{"formula": "Fe substituting for Mo next to O substituting for S in free-standing single-layer 2H-MoS2", "xc": "DFT-HSE06", "remark": "such values missed their lab check", "transition level ε(-2/-1) measured from the VBM [eV]": 2.39, "transition level ε(-2/-1) measured down from the CBM [eV]": -0.17, "vacuum-referenced (-1/-2) charge transition level [eV]": -3.99}
{"formula": "rutile tin(IV) oxide", "sg": "P42/mnm", "case": "copper atom occupying a tin lattice site (Cu(Sn)), net magnetization 4 μB (q = +1), 3 μB (q = 0), metastable geometry for q = 0", "xc": "HISS", "remark": "the spin is unsure; this method missed its lab check", "transition level ε(0/+1) measured from the VBM [eV]": 1.08, "transition level ε(0/+1) measured down from the CBM [eV]": 2.97}
{"formula": "monoclinic gallium sesquioxide", "case": "zirconium atom occupying a gallium lattice site neighboring a vacancy on the gallium sublattice (Zr(Ga)–V(Ga)), Ga sites with 4 O ligands, mean bond length 1.84 Å, and 4 O ligands, mean bond length 1.84 Å, net spin moment 2 μB when the charge is +2 and 1 μB when it is +1", "xc": "DFT-r2SCAN", "remark": "the same atoms are lower as another defect; one charge is never the lowest (negative U); the spin is unsure; the pair isn't bound at some charges; this method missed its lab check", "transition level ε(+1/+2) measured from the VBM [eV]": 0.33, "transition level ε(+1/+2) measured down from the CBM [eV]": 2.69}
{"formula": "ordered Ga0.75Al0.25P", "sg": "P-43m", "case": "iridium atom occupying a gallium lattice site (Ir(Ga)), atomically ordered alloy", "xc": "DD-RSH-CAM", "remark": "spin-orbit coupling matters here, and is left out; less sure for a partly filled d or f shell; a charge may not be stable; a lower state may be missing", "transition level ε(+1/+2) measured from the VBM [eV]": 0.25, "transition level ε(+1/+2) measured down from the CBM [eV]": 2.13}
{"formula": "h-BN", "sg": "P63/mmc", "case": "interstitial P", "xc": "r2SCAN+rVV10 with HSE06 band edges", "remark": "a lower state may be missing; an unsure finite-size correction; the host's gap may be too narrow", "transition level ε(-3/-1) measured from the VBM [eV]": 4.54, "transition level ε(-3/-1) measured down from the CBM [eV]": 0.98}
{"formula": "ordered In0.25Al0.75P", "sg": "P-43m", "case": "fluorine atom occupying a phosphorus lattice site (F(P)), atomically ordered alloy", "xc": "DD-RSH-CAM", "transition level ε(0/+2) measured from the VBM [eV]": 0.97, "transition level ε(0/+2) measured down from the CBM [eV]": 1.58}
{"formula": "MgZnSe2", "sg": "P-4m2", "case": "In on Zn's site, an ordered alloy", "xc": "DD-RSH-CAM", "remark": "a lower state may be missing; a charge may not be stable; this method missed its lab check", "transition level ε(0/+1) measured from the VBM [eV]": 3.40, "transition level ε(0/+1) measured down from the CBM [eV]": 0.35, "transition level ε(-1/0) measured from the VBM [eV]": 3.46, "transition level ε(-1/0) measured down from the CBM [eV]": 0.29}
{"formula": "tetragonal perovskite barium metatitanate", "case": "calcium atom occupying a barium lattice site (Ca(Ba))", "xc": "r2SCAN with HSE06 band edges", "remark": "the perfect host is probably unstable at 0 K; the carriers may be the host's own; a charge may not be stable; the host's gap is unsure; the carriers probably lie mostly on the host's atoms", "transition level ε(0/+2) measured from the VBM [eV]": 0.43, "transition level ε(0/+2) measured down from the CBM [eV]": 2.87}